Calculated properties

[r²SCAN+rVV10] Cu2MgTiTe4 [P-42m]: shear modulus = 10 GPa, Young's modulus = 27 GPa
[r²SCAN] monoclinic Sc2Hf3N6 [C2/m]: volume = 12.5 Å³/atom
[r²SCAN] orthorhombic Rb2BeZnP2 [Pmma]: volume = 24.3 Å³/atom
[r²SCAN+U] rhombohedral Rb2Ba4Mn5TeO18 [R-3m]: bulk modulus = 104 GPa
[DD-r²SCANH with spin-orbit coupling] monoclinic OsIrSiP7 [P2_1]: calculated band gap = 1.85 eV
[HSE06] triclinic Na8SrZnW2N8 [P1]: volume = 15.4 Å³/atom
[r²SCAN] tetragonal YPd5Bi2 [I4/mmm]: volume = 21.5 Å³/atom
[r²SCAN] cubic VCrCo2 [Fm-3m]: largest atomic moment = 2.27 μB, magnetisation = 1.22 T, size of the spin polarisation at Fermi level = 76 %, lead of parallel spins over the best other order = 57 meV per magnetic atom
[HSE06] monoclinic CaCu2ZrO4 [P2/c]: calculated least direct gap = 3.66 eV, calculated band gap with spin-orbit coupling = 3.53 eV
[r²SCAN+rVV10] hexagonal In2PbP2 [P6_3/mmc]: net magnetic moment = 0.00 μB/atom
[r²SCAN] trigonal GeSi2O6 [P3_2]: net magnetic moment = 0.00 μB/atom
[r²SCAN] rhombohedral MgTi3O6 [R3]: volume = 10.3 Å³/atom
[r²SCAN] tetragonal LaCoGe3 [I4mm]: net magnetic moment = 0.00 μB/atom
[r²SCAN+rVV10] Bi3Zr2Te4 [P-3]: density = 7.02 g/cm³, energy above competing phases = 54 meV/atom, cohesive energy = 3.94 eV/atom, states at Fermi level = 0.31 per eV per atom
[r²SCAN] triclinic Bi3VO7 (001) [P-1]: surface energy = 0.33 J/m2
[RPBE] orthorhombic PtAgAu4 (001) [Cmcm], slab: large: adsorption energy of OH by RPBE = 1.20 eV, adsorption energy of OOH by RPBE = 4.50 eV, adsorption energy of OH less that of OOH by RPBE = -3.3 eV